Calculated properties

With r2SCAN-D4//PBE0-D3(BJ), we obtain for the gas-phase reaction SiI3OC(CH3)(CHC(CH3)(O)) → CH3CCC(CH3)O + SiI3OH (remark: the same calculation in ωB97M-V missed its lab check on main-group barriers) a one-step enthalpy of activation, 298 K of 297.3 kJ/mol.

With ωB97M-V//ωB97X-D3(BJ), we obtain for the gas-phase oxidative addition Rh(MeCp) + H2O → RhH(MeCp)(OH) (remark: this method missed its lab check on activation energies) an activation enthalpy at 298 K relative to the separated reactants on the triplet surface of 53.1 kJ/mol.

With r2SCAN-D4//PBE0-D3(BJ), we obtain for the gas-phase reaction Al(C2H5)Cl2 → AlHCl2 + C2H4 (remark: the same calculation in ωB97M-V missed its lab check on main-group barriers) a one-step enthalpy of activation, 298 K of 137.6 kJ/mol.

With CCSD(T)//PBE0-D3(BJ), we obtain for the gas-phase reaction SiH3(NHMe) → SiH4 + HN=CH2 (remark: not checked against measurements) a Δ‡H at 298 K (one step) of 342.0 kJ/mol.

Calculations on the gas-phase protolysis MoO2Cl2 + (CH3)2NNH2 → MoO2(CH3N(CH3)NH)Cl + HCl with r2SCAN-D4//ωB97X-D3(BJ) (remark: the same calculation in ωB97M-V missed its lab check on activation energies; the saddle lies below the separated products) yield an activation enthalpy ΔH‡ at 298 K for the singlet pathway from isolated reactants of 0.5 kJ/mol.

Calculations on the gas-phase abstraction Rh(Me-amd)(CO)2 + OH → Rh(CH3NC(CH2)NCH3)(CO)2 + H2O (Me-amd: N,N'-dimethylacetamidinate) with PBE0-D3(BJ)//ωB97X-D3(BJ) (remark: the same calculation in ωB97M-V missed its lab check on activation energies) yield a ΔH‡(298 K) relative to separated reactants on the doublet surface of -30.9 kJ/mol.

With ωB97M(2)//PBE0-D3(BJ), we obtain for the gas-phase reaction SnH3I → SnH2 + HI (remark: not checked against measurements) a Δ‡H at 298 K (one step) of 189.3 kJ/mol.

Calculations on the gas-phase reaction BMe2(tBu) → BHMe2 + Me2C=CH2 with ωB97M(2)//PBE0-D3(BJ) (remark: the same calculation in ωB97M-V missed its lab check) yield a Δ‡H at 298 K (one step) of 137.5 kJ/mol.